DFT results

With r2SCAN+rVV10, we obtain for the 237Np Mössbauer spectrum of K3CrNp3S8 [R-3m] an isomer shift against NpAl2 (Np) of 10 mm/s.

Calculations on the 237Np nuclear gamma resonance (NGR) spectrum of Np$_{2}$Co$_{2}$In [P4/mbm] with r2SCAN meta-GGA yield an isomer shift against NpAl2 (Np) of -15 mm/s.

Calculations on the 237Np nuclear gamma resonance (NGR) spectrum of KMnNpSe$_{3}$ [P2$_{1}$/m] with r2SCAN+rVV10 yield an isomer shift against NpAl2 (Np) of 21 mm/s.

With r2SCAN+rVV10, we obtain for the 237Np nuclear gamma resonance (NGR) spectrum of Ag$_{5}$NpCl$_{12}$ [P$\bar{1}$] an isomer shift against NpAl2 (Np) of -4 mm/s.

With r2SCAN+rVV10, we obtain for the 237Np nuclear gamma resonance (NGR) spectrum of KNpCl$_{6}$ [R$\bar{3}$] an isomer shift against NpAl2 (Np) of -27 mm/s.

With r2SCAN+rVV10, we obtain for the 237Np Mössbauer spectrum of RbLiNp2Te4 [Cmcm] an isomer shift against NpAl2 (Np) of 25 mm/s.

Calculations on the 237Np nuclear gamma resonance (NGR) spectrum of Rb$_{2}$AuNpO$_{6}$ [I4/mmm] with r2SCAN meta-GGA yield an isomer shift against NpAl2 (Np) of -75 mm/s, a quadrupole coupling (Np) of 165.98 mm/s, a field gradient Vzz (Np) of 84.8 ×10²¹ V/m² and a field gradient's asymmetry (Np) of 0.00.

With r2SCAN meta-GGA, we obtain for the 237Np Mössbauer spectrum of In3NpBr6 [P21/c] an isomer shift against NpAl2 (Np) of 29 mm/s.

With r2SCAN meta-GGA, we obtain for the 237Np nuclear gamma resonance (NGR) spectrum of Cs$_{2}$BaNpO$_{5}$ [Immm] an isomer shift against NpAl2 (Np) of -62 mm/s.

With r2SCAN+rVV10, we obtain for the 237Np nuclear gamma resonance (NGR) spectrum of Cs$_{2}$PbNp$_{2}$Se$_{6}$ [C2/m] an isomer shift against NpAl2 (Np) of 1 mm/s.

With r2SCAN meta-GGA, we obtain for the 237Np nuclear gamma resonance (NGR) spectrum of K$_{2}$Li$_{2}$NpS$_{4}$ [C2/m] an isomer shift against NpAl2 (Np) of -3 mm/s.

Calculations on the 237Np nuclear gamma resonance (NGR) spectrum of Cs$_{2}$Np$_{2}$SnSe$_{6}$ [C2/m] with r2SCAN+rVV10 yield an isomer shift against NpAl2 (Np) of 0.00 mm/s.

Calculations on the 237Np nuclear gamma resonance (NGR) spectrum of TlLa$_{2}$NpO$_{8}$ [P2/m] with r2SCAN meta-GGA yield an isomer shift against NpAl2 (Np) of -73 mm/s, a quadrupole coupling (Np) of 121.89 mm/s, a field gradient Vzz (Np) of 62.3 ×10²¹ V/m² and a field gradient's asymmetry (Np) of 0.02.

With r2SCAN meta-GGA, we obtain for the 237Np nuclear gamma resonance (NGR) spectrum of Ra$_{2}$MnNpO$_{6}$ [Fm$\bar{3}$m] an isomer shift against NpAl2 (Np) of -55 mm/s and a quadrupole coupling (Np) of 0.00 mm/s.

Calculations on the 237Np nuclear gamma resonance (NGR) spectrum of In$_{2}$NpO$_{6}$ [P4$_{2}$/mnm] with r2SCAN meta-GGA yield an isomer shift against NpAl2 (Np) of -61 mm/s.

With r2SCAN+rVV10, we obtain for the 237Np nuclear gamma resonance (NGR) spectrum of NpSb [Fm$\bar{3}$m] an isomer shift against NpAl2 (Np) of 20 mm/s.

With r2SCAN meta-GGA, we obtain for the 237Np nuclear gamma resonance (NGR) spectrum of Rb$_{4}$Ag$_{3}$NpBr$_{12}$ [Im$\bar{3}$m] an isomer shift against NpAl2 (Np) of 0.00 mm/s.

With r2SCAN meta-GGA, we obtain for the 237Np nuclear gamma resonance (NGR) spectrum of CsRbNpO$_{4}$ [I4mm] an isomer shift against NpAl2 (Np) of -58 mm/s.

With r2SCAN meta-GGA, we obtain for the 237Np nuclear gamma resonance (NGR) spectrum of K$_{2}$Fe$_{2}$NpO$_{6}$ [Cm] an isomer shift against NpAl2 (Np) of -55 mm/s.

With r2SCAN meta-GGA, we obtain for the 237Np nuclear gamma resonance (NGR) spectrum of Na$_{2}$UNpN$_{4}$ [P2/m] an isomer shift against NpAl2 (Np) of -17 mm/s.

With r2SCAN meta-GGA, we obtain for the 237Np nuclear gamma resonance (NGR) spectrum of Pa$_{2}$NpO$_{6}$ [P$\bar{3}$m1] an isomer shift against NpAl2 (Np) of 27 mm/s.

Calculations on the 237Np nuclear gamma resonance (NGR) spectrum of TlPbNpCl$_{6}$ [P$\bar{3}$1c] with r2SCAN meta-GGA yield an isomer shift against NpAl2 (Np) of 28 mm/s.

With r2SCAN meta-GGA, we obtain for the 237Np nuclear gamma resonance (NGR) spectrum of Li$_{3}$Mg$_{2}$NpS$_{6}$ [C2/m] an isomer shift against NpAl2 (Np) of -22 mm/s.

Calculations on the 237Np nuclear gamma resonance (NGR) spectrum of Cs$_{4}$ThNp$_{3}$Se$_{8}$ [R$\bar{3}$m] with r2SCAN+rVV10 yield an isomer shift against NpAl2 (Np) of 25 mm/s.